Calculated properties

Q: What does r²SCAN give for Pt2Ni6W [P-1]?
A: The total spin magnetic moment with spin-orbit coupling is 1.94 μB per formula unit.

Q: What does r²SCAN give for Co5HfSc2B2 [P4/mbm]?
A: The total spin magnetic moment with spin-orbit coupling is 0.30 μB per formula unit.